Simulation summary

PET-MAD-S 1.6 (machine-learned potential) run on magnesium zinc oxide Mg2ZnO3 [Immm], strained +2.4% in shear between [010] and [100] finished: Tr(κL)/3 at room temperature = 14.42 W/m-K, lattice thermal conductivity (κxx + κyy + κzz)/3 at room temperature with one isotope per element = 14.77 W/m-K